Computed values

- BN [F-43m], recoiling N atom, bonded to 4 B, 184-atom cell at 0 K, kicked about 3° off [100], 52° from pointing at a bonded neighbour, on a line that passes 0.2 Å from the N atom 3.6 Å ahead: r2SCAN molecular dynamics (remark: not checked against measurements; from the kinematics of one head-on collision with a free atom) minimum incident H ion energy to transfer the threshold displacement energy (any surviving defect) 113 eV, minimum incident He ion energy to transfer the threshold displacement energy (any surviving defect) 41.1 eV, minimum incident B ion energy to transfer the threshold displacement energy (any surviving defect) 28.9 eV, minimum incident F ion energy to transfer the threshold displacement energy (any surviving defect) 29.1 eV, minimum incident Ar ion energy to transfer the threshold displacement energy (any surviving defect) 36.9 eV, minimum incident As ion energy to transfer the threshold displacement energy (any surviving defect) 53.5 eV
- alpha-quartz SiO₂(0001) bearing 9.7 geminal silanol groups per square nanometer, F atom (bonded to Si; one of 2 alike) of intact adsorbed SiF2, surface coverage 0.70 nm⁻²: r2SCAN ΔSCF on r2SCAN+rVV10 geometries (remark: not checked against measurements) F 1s core-level shift (CLS) from the line of F bound to Si in gas-phase SiF₂ -1.93 eV, initial-state term of ΔE_B(F 1s) relative to F attached to Si in SiF₂ gas -0.86 eV, F 1s core-level shift minus its initial-state part, relative to F bonded to Si in gas-phase SiF₂ -1.07 eV
- antipolar orthorhombic (Pbca) Hf₀.₅Zr₀.₅O₂ with Si on 3.12% of cation sites and uncompensated O vacancies on 3.12% of O sites, zero stress, one Zr₁₆Hf₁₅SiO₆₂ special quasirandom structure (SQS): r2SCAN+rVV10 (remark: an electronic state is unsure) effective coordination number of oxygen 3.3, average bond length of O 2.119 Å
- reaction Ru(cymene)(chd)* → Ru(chd)* + cymene* on Ru(0001) precovered with 5.7 NH per nm², 1.59 nm² cell, chd: 1,3-cyclohexadiene, cymene: p-cymene: RPBE//rev-vdW-DF2 (remark: the path may rise further; any barrier to entering the layer is left out; only an estimate, as no saddle converged) apparent activation barrier, referenced to the gas-phase reactant 2.47 eV
- WOF₄···CH₃CH₂OH precursor complex on the gas-phase protolysis pathway to WO(CH₃CH₂O)F₃ + HF, singlet spin state: PBE0-D3(BJ)//ωB97X-D3(BJ) (remark: not checked against measurements) enthalpy minus the summed enthalpies of the isolated reactants, all at 298 K -83.0 kJ/mol
- reaction Al(C2H5)2(Cp)* → Al(C2H5)(Cp)* + C2H5* on Al-terminated NiAl(100): harmonic transition-state theory on optB88-vdW//rev-vdW-DF2 (remark: the same calculation in rev-vdW-DF2 missed its lab check on barriers) log10 of the reaction probability per incident gas molecule at 300 °C 0.0
- a single Bi adatom on bare GaAs(110): r2SCAN+rVV10 (remark: this method missed its lab check on barriers) adatom migration barrier for hopping in the most favourable direction 0.392 eV, E_d (hopping, second easiest direction) 1.221 eV
- amorphous In-Ga-Zn oxide (In:Ga:Zn = 4:1:1), O atom (bonded to 2 In, 1 Ga and 1 Zn at 1.96 to 2.41 Å), defect-free, quenched sample 5: LAK on r2SCAN geometries (remark: such values missed their lab check; a learned potential made the glass) ¹⁷O quadrupole coupling constant (C_Q) 2.75 MHz
- SiBCN glass (H atomic fraction 8%, model stoichiometry Si₂₈B₂₄N₅₄C₈H₁₀), reaction B-N + CH3OH → B-OCH3 + H-N of one molecule with one B-N bond, minimum from a search over such bonds: r2SCAN on r2SCAN+rVV10 geometries (remark: barely checked against measurements; the glass is a bond-switching model; this glass's gap and easiest reactions may be those of defects; probably about 0.2 eV too low, to judge by coupled cluster on molecules; the molecule may have easier ways to react; the attacked bond doesn't fully break) E(TS) − E(free molecule) − E(empty glass) -0.24 eV
- bare β-Ga₂O₃ (010) surface, surface O atom (bonded to Ga, and to Hf of the adsorbate; 1.1 Å above the adsorbate-free surface's top heavy atom) beside reacted HfCl4 (split into Cl3Hf (on Ga and O) and Cl (on Ga)), surface coverage 0.73 nm⁻²: PBEsol ΔSCF on r2SCAN+rVV10 geometries (remark: its lab check passed, but had no case like this; the surface is metastable, as it has a lower form; other products may be lower) binding energy E_b of the oxygen 1s level with respect to the vacuum level of the surface without adsorbates (calibrated to one measured line) 535.75 eV, ΔE_B(O 1s) relative to the substrate line -0.67 eV
- Si2N2O [Cmc21], Co migration by the interstitial mechanism, path: the lowest for long-range travel along one line, charge +1: r2SCAN meta-GGA (remark: a rival form or path lies close; the supercell may bias an open shell's anisotropy; not checked against measurements) lowest principal value of the migration dipole tensor, P_saddle − ⟨P_ground⟩ with the ground state averaged over its orientations (positive when it dilates the lattice) 3.9 eV, intermediate principal value of the saddle-point elastic dipole tensor relative to the orientation-averaged ground state (positive = expansive) 4.2 eV, maximum eigenvalue of the elastic dipole difference P_saddle − ⟨P_gs⟩, with ⟨ ⟩ the average over orientations (positive = expansive) 8.0 eV
- amorphous indium zinc oxide with an atomic In:Zn ratio of 1:2, Zn atom (bonded to 4 O and 1 H; to 4 O without the defect; 1.81 Å from the defect) at interstitial H (charge -1; as H on metal; nearest metals Zn at 1.7 Å, Zn at 1.8 Å, In at 2.9 Å, Zn at 3.0 Å and Zn at 3.2 Å): r2SCAN meta-GGA (remark: such values missed their lab check; a learned potential made the glass; usually not the lowest form at this charge) ⁶⁷Zn NQCC (C_Q) -15.8 MHz, electric-field-gradient (EFG) asymmetry η 0.51